Simulation summary

DFT-HSE06 run on monoclinic GaO64Sc15Ta16 (C2, no. 5) finished: calculated energy gap = 5.7 eV